DFT results

Formula  Space group  Method  Birefringence  Refractive index  experiment
monoclinic AlTlF₄  C2/c  PBE0, of the electrons alone, at long wavelengths  0.099  1.617  -
Sr2Ti6O11N2  C2/m  r²SCANh, of the electrons alone, at long wavelengths  0.276  2.310  -
monoclinic Mg₂Ge₃O₈  C2/m  HSE06, of the electrons alone, at long wavelengths  0.138  1.784  -
monoclinic FeAsO4  P21/c  HSE06, on the structure from r²SCAN+U, of the electrons alone, at long wavelengths  0.042  1.929  -
yttrium gallium garnet (Ga₅Y₃O₁₂)  -  r²SCANh, of the electrons alone, at long wavelengths  0.000  1.918  refractive index 1.93 (single crystal, at 633 nm)
orthorhombic GaCuTeS  I2₁2₁2₁  HSEsol, of the electrons alone, at long wavelengths  0.018  2.847  -
orthorhombic FeBi₂S₄  Pnma  HSE06, on the structure from r²SCAN, of the electrons alone, at long wavelengths  0.534  3.218  -
orthorhombic Zn₂SrO₃  Immm  r²SCAN, of the electrons alone, at long wavelengths  0.041  2.036  -
orthorhombic V₂Mg₃O₈  Cmce  r²SCAN, of the electrons alone, at long wavelengths  0.027  1.886  -
trigonal CrScTeO₆  P3̄1c  HSE06, on the structure from r²SCAN, of the electrons alone, at long wavelengths  0.158  2.025  -
triclinic AuCdO₂  P1̄  HSEsol, of the electrons alone, at long wavelengths  0.286  2.382  -
cubic Cr₄FeMgO₈  F4̄3m  HSE06, on the structure from r²SCAN+U, of the electrons alone, at long wavelengths  0.075  2.099  -